Calculated properties

Si dangling bond (backed by two Si and one O) with added OH near the interface of SiO2 on Si0.75Ge0.25(001) strained to Si, located in Si0.75Ge0.25, interface 2 at a distance of 0.8 Å; r2SCAN (remark: one site in one model; the site was built around H, so may be tight; a lower structure may be missing; not checked against measurements); passivation reaction energy (negative if exothermic) exchanging atoms with O2 molecules and H2 molecules at a Fermi level at mid-gap of Si0.75Ge0.25: -4.09 eV; passivation ΔE (exothermic negative) for reaction with H2O giving off 1/2 H2, Fermi level at gap center of Si0.75Ge0.25: -1.61 eV
a Si dangling bond (backed by three Si) with added OH near the interface of Al2O3 on Si(001), 0.6 Å into the Si from interface 2, the lower (001) face of Si against Al2O3; r2SCAN (remark: one site in one model; the site was built around H, so may be tight; a lower structure may be missing; its depth differs with its charge; not checked against measurements); reaction energy for passivation exchanging atoms with gas-phase O2 and H2, Fermi level at mid-gap of Si, exothermic negative: -4.48 eV; passivation energy with H2O, releasing 1/2 H2 (negative if exothermic, Fermi level at Si midgap): -1.99 eV